O-site N near the a-Al2O3/a-InGaZnO4 interface (2.5 Å into the amorphous InGaZnO4 from interface 1) was studied in HSE06 (remark: one site in one model; a metastable level; the glass itself may hold the carrier; includes a wider rearrangement of the stack; this method missed its lab check), where its ε(+1/0) − E_VBM, a-InGaZnO4 equals 2.11 eV.

H-decorated O vacancy near the interface of amorphous SiO2 on amorphous InGaZnO4 (interface model 2) (1.7 Å into the amorphous SiO2 from interface 1) was studied in TASK (remark: one site in one model; a metastable level in HSE06; the passivant doesn't stay bonded at the defect; a nearby site is lower; a lower state of another sort isn't counted; includes a wider rearrangement of the stack; the same calculation in HSE06 missed its lab check), where its ε(+2/+1) − E_VBM, a-InGaZnO4 equals 1.19 eV.